First-principles data

Calculations on RuRh2 in Immm with MACE-MPA-0 (machine-learned potential) (remark: without LO-TO splitting) yield a highest phonon wavenumber at q = 0 (without LO–TO splitting) of 179 cm⁻¹.
Calculations on PdSi2 in Pnnm with MACE-MPA-0 (machine-learned potential) yield a Hill shear modulus of 39.84 GPa, a VRH Young's modulus of 109.5 GPa, a Poisson's ratio (Hill) of 0.374, a longitudinal sound speed in the polycrystalline material of 5.951 km/s, a v_t (polycrystal) of 2.670 km/s and a θ_D from the mean sound velocity of 355.1 K.
Calculations on CsLuInF7 in Amm2 with SevenNet-0 (machine-learned potential) yield a Hill shear modulus of 32.98 GPa, a VRH Young's modulus of 85.86 GPa, a Poisson's ratio (Hill) of 0.302, a longitudinal sound speed in the polycrystalline material of 4.601 km/s, a v_t (polycrystal) of 2.451 km/s and a θ_D from the mean sound velocity of 318.3 K.
With DFT-PBEsol, we obtain for Cs2LiAuF6 in I4/mmm (+2.25% shear strain between [110] and [001]) an E_strained − E_unstrained of 0.410 meV/atom and a shear component of the stress tensor of 0.337 GPa.
With OFR2, we obtain for Ta3NbW2Ag2 in Pmm2 (remark: doubtful: it includes the strain energy of another functional's geometry) a heat of formation of 0.19 eV per atom.
With DFT-r2SCAN, we obtain for SrIrZn2 in R3m (-1.5% biaxial strain in the (0001) plane) a unit-cell parameter a of 4.291 Å, a c lattice constant of 16.27 Å, a density ρ of 7.883 g/cm³, a mean NN distance of 2.652 Å, a shortest bond length from Sr to its first coordination sphere of 3.067 Å and a maximum distance from Sr to its first-shell neighbors of 3.419 Å.
With r2SCAN+D3(BJ), we obtain for Bi2STeCl2 in P3m1 a heat of formation of -0.75 eV per atom.
Calculations on Cd3Zn2Se3Te2 in Cm with DFT-PBEsol yield a hole effective mass (harmonic mean over directions) of 0.155 m_0.
With DFT-HSE06, we obtain for Ta2Nb3 in Fmmm a lowest optical phonon frequency at Γ (imaginary shown as negative) of 52.11 cm⁻¹.
With DFT-r2SCAN, we obtain for Cs2Na2CdP2 in R-3m a calculated minimum direct energy gap of 1.190 eV.
With DFT-r2SCAN, we obtain for ScAlN2 in R-3m (at 5 GPa) a unit-cell parameter a of 3.019 Å, a c lattice constant of 14.67 Å, a density ρ of 4.299 g/cm³, a mean NN distance of 2.101 Å, a shortest bond length from N to its first coordination sphere of 2.071 Å and a maximum distance from N to its first-shell neighbors of 2.191 Å.
Calculations on cadmoselite (CdSe) (+1% uniaxial strain along [1-100]) with DFT-r2SCAN yield a unit-cell parameter a of 4.371 Å, a c lattice constant of 7.067 Å, a density ρ of 5.478 g/cm³, a mean NN distance of 2.659 Å, a shortest bond length from Cd to its first coordination sphere of 2.659 Å and a maximum distance from Cd to its first-shell neighbors of 2.664 Å. When unstrained CdSe (wurtzite, P63mc) is measured, a = 4.299, c = 7.011 Å and the density is 5.6738 g/cm³ (298 K, X-ray density).